Calculated properties

Q: What does PBE+U give for Cs<sub>3</sub>MnNi<sub>2</sub>F<sub>9</sub> (space group P6<sub>3</sub>/mmc, hexagonal)?
A: The formation energy from the elements is -2.76 eV per atom.

Q: What does GGA-PBEsol give for PbCdGeS<sub>4</sub> (space group I-4, tetragonal)?
A: The formation energy from the elements is -0.42 eV per atom.

Task: estimate the SevenNet-0 (machine-learned potential) result for SrSc2HfO6 (space group R32).
Answer: formation energy from the elements -3.28 eV per atom

Q: What does GGA-PBEsol give for LaCrGe<sub>3</sub> (space group P6<sub>3</sub>/mmc, hexagonal) (ferromagnetic order) (remark: doubtful: it includes the strain energy of another functional's geometry)?
A: The formation energy from the elements is -0.50 eV per atom.

Task: estimate the LAK result for FeNiF4 (space group Cmmm) (remark: doubtful: it includes the strain energy of another functional's geometry).
Answer: formation energy from the elements -2.57 eV per atom

Q: What does r2SCAN+rVV10 give for YIn3O6 (space group R3) (remark: doubtful: it includes the strain energy of another functional's geometry)?
A: The formation energy from the elements is -2.41 eV per atom.

Task: estimate the r2SCAN+rVV10 result for KBiZr<sub>2</sub>O<sub>6</sub> (space group I-42m, tetragonal).
Answer: formation energy from the elements -2.84 eV per atom

Q: What does SevenNet-0+D3(BJ) (machine-learned potential) give for cubic HfO2 (space group Fm-3m)?
A: The formation energy from the elements is -3.60 eV per atom.
Measurements on HfO2 (phase not stated) find a formation enthalpy of -266 kcal/mol (298 K).